DFT results

α-cristobalite SiO2(101) surface with 4.9 single silanols/nm², etch step (*O)3SiF + SF4(g) → (*O)2SiF2 + *OSF3 (SF4 breaking the Si-O back bond), A_cell = 1.63 nm²
functional: r2SCAN+rVV10
remark: so low a frequency is only rough
lower-bound value of the transition structure's imaginary frequency: 108 cm⁻¹

Si, N on a lattice site, most favourable atomic arrangement for each defect charge
functional: HSE06
formation enthalpy change ΔH_f of the defect (q = +1, E_F = E_VBM) at -1.5% hydrostatic volumetric strain: -248 meV
formation enthalpy change ΔH_f of the defect (q = +1, E_F = E_VBM) at +1.5% hydrostatic volumetric strain: 237 meV
change in defect formation energy at -2% biaxial strain in the (001) plane, most favorable orientation, charge state +1, Fermi level at the VBM: -336 meV
change in defect formation energy at +2% biaxial strain in the (001) plane, most favorable orientation, charge state +1, Fermi level at the VBM: 550 meV
E_form(ε = -1%) − E_form(ε = 0), uniaxial σ ∥ [110], q = +1, E_F = E_V, lowest-energy orientation: -23 meV
E_form(ε = +1%) − E_form(ε = 0), uniaxial σ ∥ [110], q = +1, E_F = E_V, lowest-energy orientation: 132 meV

low-density amorphous InGaZnO4 (4.75 g/cm³), O atom (bonded to 1 In and 2 Ga; 3.47 Å from the defect) at interstitial H (charge +1; as a hydroxyl; nearest metals Ga at 2.6 Å, In at 2.8 Å, Ga at 2.9 Å, Zn at 3.0 Å and Zn at 3.4 Å)
functional: r²SCAN
remark: such values missed their lab check; a learned potential made the glass
nuclear quadrupole coupling constant C_Q of ¹⁷O: 5.66 MHz
quadrupolar asymmetry: 0.55

CH3C(C)CC(CH)CH2 adsorbed on the Ru(10-15) surface
functional: rev-vdW-DF2
remark: this method missed its lab check
formation energy ΔE_f with respect to gaseous CH4 and H2: 5.74 eV

Li2AgAl in F-43m, r2SCAN structure
functional: r2SCAN + Boltzmann transport with a constant mean free path
remark: this method missed its lab check
apparent carrier concentration from the magnitude of the mean Hall coefficient at 295 K: 10.1 ×10²² cm⁻³
Hall mobility per nm of mean free path at 295 K: 0.693 cm2/V·s

(0001) face of wurtzite-structure ZnO after hydroxylation, carrying 5.6 OH bridges per nm², surface O atom (bonded to 2 H and Zn; donating 2 H bonds to O; 0.6 Å above the adsorbate-free surface's top heavy atom) beside reacted SiMe3Cl (split into C3H9Si (on O) and Cl (on Zn)), areal coverage of 0.92 per square nanometer
functional: HSE06 ΔSCF on r2SCAN+rVV10 geometries
remark: its lab check passed, but had no case like this; the slab has an unscreened polarization field; the slab's own field lowers the top's lines by roughly 0.2 eV against the substrate's; other products may be lower
O 1s XPS binding energy referred to the vacuum level of the surface before adsorption and calibrated to a single measured peak: 535.51 eV
ΔBE(O 1s) vs. the substrate peak: 2.39 eV

Rh in Fm-3m, free-standing 1.1 nm thick (111) film, 5 atomic layers, with 8 Cl atoms/nm² adsorbed in an ordered layer on the top face, 300 K, current along [10-1]
functional: PBEsol on rescaled r2SCAN geometries
remark: not checked against measurements; the adsorbed atoms are so close that they probably repel and overlap
width-normalized ballistic conductance: 21.8 G₀/nm
conductance per unit cross-section in the ballistic limit: 1.55 ×10¹⁵ S/m²
ballistic conductance per unit area relative to bulk: 0.666
conductivity relative to bulk at the same constant relaxation time: 0.443

SrCo2Al9 in P6/mmm, relaxed using the r2SCAN functional
functional: LAK + Boltzmann transport with a constant mean free path
remark: not checked against measurements
transverse orbital magnetoresistance ratio averaged over three axes for field times mean free path of 100 T nm: 0.77 %
transverse orbital magnetoresistance ratio averaged over three axes for field times mean free path of 1000 T nm: 23 %
longitudinal orbital MR (three-axis average, field × mean free path = 100 T nm): 0.26 %
longitudinal orbital MR (three-axis average, field × mean free path = 1000 T nm): 7.3 %

monoclinic HfO2 in P21/c, Si on Hf's site next to a vacancy of O, charge +1, spin 1/2, on the O site with 3 Hf at a mean 2.08 Å, about C1 symmetry, nucleus: Si with 4 O at 1.67 to 1.72 Å, part of the defect, 3.33 Å from the atom with the most spin
functional: r2SCAN on HSE06 geometries
remark: this charge is never the stable one; the isotropic part lacks core polarization
²⁹Si isotropic hyperfine coupling constant: 0.70 MHz
anisotropic ²⁹Si hyperfine constant b (A∥ = a + 2b): -0.37 MHz

non-polar orthorhombic (Pbcn) HfO2 with Ba on 6.25% of the cation sites and compensating vacancies on 3.12% of the O sites, stress-free, one quasi-random Hf30Ba2O62 cell
functional: r2SCAN+rVV10
remark: not checked against measurements
shortest lattice parameter of the pseudocubic cell: 5.043 Å
pseudocubic lattice parameter b_pc, with a_pc ≤ b_pc ≤ c_pc: 5.150 Å
length of the longest pseudocubic cell edge: 5.505 Å

MoSi2 in I4/mmm, C11b structure, uniaxial tension along [111], all other stress components relaxed
functional: RPBE
remark: not checked against measurements; in r2SCAN an instability sets in before the peak
engineering strain at the peak of the tensile stress–strain curve: 16.8 %

amorphous Ga2O3, Ga atom (neighbours O at 1.84, 1.88, 1.92 and 1.99 Å; nearest metal Ga at 2.72 Å; 1.82 Å from the defect) at an O vacancy holding one H (charge 0; as H on metal; the missing O was bonded to 3 Ga; nearest metals Ga at 1.8 Å, Ga at 1.8 Å, Ga at 2.5 Å, Ga at 3.1 Å and Ga at 3.4 Å)
functional: r²SCAN
remark: not checked against measurements; a learned potential made the glass; this method's Ga and In couplings were 30 to 70% too small in two measured radicals; the isotropic part lacks core polarization; this form is never the stable one in HSE06
⁶⁹Ga isotropic hyperfine coupling constant: 368 MHz
⁶⁹Ga principal HFCC (smallest in magnitude): 345 MHz
principal ⁶⁹Ga hyperfine coupling constant of intermediate magnitude: 347 MHz
⁶⁹Ga hyperfine principal value (largest in magnitude): 413 MHz

CuAu-ordered GaAlAs2 in P-4m2, interstitial Mg, an ordered alloy, with the pure elements as reservoirs
functional: HSE06
remark: a lower state may be missing; not checked against measurements
defect formation energy at mid-gap: 1.32 eV
favored charge state for the Fermi level at the gap center: 2 e
formation energy at the VBM for charge state +2: -0.52 eV

reaction Mo(CH2CHCH)Cp(CO)2* → MoCp(CO)2* + CH2CHCH* on Mo(110)
functional: RPBE//rev-vdW-DF2
intrinsic activation energy of the surface step, from the adsorbed reactant: 0.44 eV

gas-phase reaction TeHCl → TeH + Cl
functional: a collision-limit estimate on r2SCAN-D4//PBE0-D3(BJ)
remark: not checked against measurements; spin-orbit coupling is treated only roughly
upper bound on log10(k∞/s⁻¹) at 200 °C: -11.8
upper bound on log10(k∞/s⁻¹) at 300 °C: -7.1
upper bound on log10(k∞/s⁻¹) at 400 °C: -3.7

4H-SiC, Si vacancy complexed with substitutional N on the C site, 4H polytype, charge -2, spin 1/2, on the hexagonal site of C and the quasi-cubic site of Si, about C1 symmetry, nucleus: C with 4 Si at 1.87 to 1.90 Å, 2.91 Å from the atom with the most spin
functional: HSE06
principal ¹³C hyperfine coupling constant of smallest magnitude: 13.1 MHz
¹³C hyperfine principal value A_2 (intermediate in magnitude): 13.2 MHz
largest-magnitude principal value of the ¹³C hyperfine tensor: 25.8 MHz
part of the ¹³C hyperfine constant a_iso due to core-electron spin polarization: -4.14 MHz

unsupported 6-cation-layer Hf0.5Zr0.5O2 (001) slab cleaved from the monoclinic P21/c phase, bare, with alternating planes of hafnium and zirconium
functional: r2SCAN+rVV10
remark: not checked against measurements
mean bond length of oxygen with 2 cation neighbours on the face of lower vacuum level E_vac: 2.03 Å
⟨q_Bader⟩ of O bound to 2 cations at the lower-E_vac surface: -1.27 e
mean bond length of oxygen with 3 cation neighbours on the face of lower vacuum level E_vac: 2.05 Å
⟨q_Bader⟩ of O bound to 3 cations at the lower-E_vac surface: -1.28 e
mean bond length of oxygen with 4 cation neighbours on the face of lower vacuum level E_vac: 2.25 Å
⟨q_Bader⟩ of O bound to 4 cations at the lower-E_vac surface: -1.37 e

Cu(111) (clean surface), ordered monolayer of the carboxylic acid C9H18O2 (R-COOH → RCOO* + ½ H2, R = octyl)
functional: r2SCAN+rVV10 on rev-vdW-DF2 geometries
remark: this kind of calculation missed its lab check
molecular areal density of lowest energy per molecule (candidates 3.64, 4.55 and 5.21): 4.55 molecules/nm²

reaction (MeCp)* → cyclo[C(CH2)CHCHCHCH]* + H* on Sc/Si-terminated ScSi(010) (axes c < a < b)
functional: harmonic transition-state theory on r2SCAN+rVV10//rev-vdW-DF2
remark: the same calculation in rev-vdW-DF2 missed its lab check on barriers
log10 of the forward rate constant in s⁻¹ at 200 °C: 3.5
log10 of the forward rate constant in s⁻¹ at 300 °C: 5.2
log10 of the forward rate constant in s⁻¹ at 400 °C: 6.3
log10 of the reverse rate coefficient in s⁻¹ per surface site at 300 °C, for unit coverages of the reacting species: 3.9

gaseous bis(acetylacetonato)tin (Sn(acac)2), C atom (bonded to 3 H and C; one of 4 alike), isolated, in vacuum
functional: r2SCAN+rVV10
carbon–hydrogen bond length: 1.09 Å
bond distance R(C–C): 1.50 Å

H_O in a-InGaO (In:Ga = 1:2), avg. of 3 sites, NN = 2 In + 1 Ga, ε_F at CBM, vs. 1/2 O2 and 1/2 H2
functional: HSE06
remark: a learned potential made the glass; not checked against measurements
formation energy in charge state +1: 3.39 eV

V_O near the HfO2/Si(001) interface, 1.0 Å into the amorphous HfO2 from interface 2, the lower (001) face of Si against HfO2, at a site bonded to 1 Hf + 1 Si
functional: TASK
remark: one site in one model; one charge is only metastable; a lower structure may be missing; the same calculation in HSE06 missed its lab check
(+2/+1) charge transition level above the Si VBM: -0.36 eV

HfAl2O5 in non-crystalline form, reaction Hf-O + H2O → Hf-OH + H-O of one molecule with one Hf-O bond, one representative bond of length 2.23 Å between the attacked Hf (bound to 5 O) and the departing O (bound to 1 Al and 2 Hf, at 100° and 140° to the bond)
functional: rev-vdW-DF2 on r2SCAN+rVV10 geometries
remark: the same calculation in r2SCAN+rVV10 missed its lab check on reaction energies; a learned potential made the glass; other bonds change too; the search is unsure in glasses with a metal; the molecule falls apart with no barrier
overall reaction energy from the free gas molecule and guest-free glass to the product (negative if downhill): 0.37 eV

amorphous Ga-Zn oxide (Ga:Zn = 2:1), O atom (bonded to 3 Ga; 2.22 Å from the defect) at an O vacancy (charge 0; the missing O was bonded to 3 Ga; nearest metals Ga at 1.4 Å, Ga at 1.6 Å, Ga at 2.3 Å, Zn at 3.2 Å and Ga at 3.3 Å)
functional: r²SCAN
remark: not checked against measurements; a learned potential made the glass; with the core hole its sign may differ
O 1s BE shift (initial state only) vs. mean O BE of the defect-free film: 0.25 eV
O 1s binding energy shift without final-state effects, relative to the same atom in the absence of the defect: 0.37 eV